Simulation summary

compound & space group & functional & remark & energy of H2's fragments side by side in r2SCAN [eV] \\
\hline
NbMnSi (11-21) & P-62m & r²SCAN & on the MnSi side of (11−21), nearest to Mn & -1.80 \\
Cu$_2$CdGeTe$_3$S (010) & Cm & r²SCAN & on (010), next to Cd, Cu and Te & 0.47 \\